Calculated properties

pentatitanium trisilicide (#193), vacancy-assisted Fe migration, substitutional on the Ti site, paired with V_Ti by RPBE on r²SCAN geometries (remark: not checked against measurements; a lower path may be missing; activation energies built on it missed their lab check) → migration energy along [001] 2.51 eV, upper bound on the 3D migration barrier 2.67 eV, highest transition-state energy among the impurity hops, referenced to the ground-state impurity–vacancy complex 2.35 eV
diffusion of the pair of substitutional Cl and a vacancy on Rh sites in bulk CsCl-type RhAl by RPBE (remark: not checked against measurements) → barrier to migration 3.39 eV
diffusion of the Si vacancy along the coincidence interface of Si-terminated NiSi2(111) with N-terminated TiN(111), commensurate 7:12 interface supercell, rotated 10.9°, TiN strained -2.8%/-2.8% by r²SCAN (remark: this method missed its lab check; an idealized interface) → migration barrier along [-101] 1.36 eV, migration barrier along [1-21] 1.36 eV, lowest activation energy for migration along the boundary minus that in the bulk -0.02 eV, migration barrier in the easiest direction minus the bulk's, plus the segregation energy 0.00 eV
zinc-blende gallium(III) arsenide (#216), V_As-mediated S_As diffusion, path: the lowest for long-range travel, charge -2 by HSE06 → activation barrier for hopping 3.10 eV